First-principles data

| Formula | Space group | Method | Remark | Static dielectric constant |
|---|---|---|---|---|
| In2S2Te | #9 | GGA-PBEsol | doubtful | 13.9 |
| MgY2O4 | Fd-3m | GGA-PBEsol | - | 13.7 |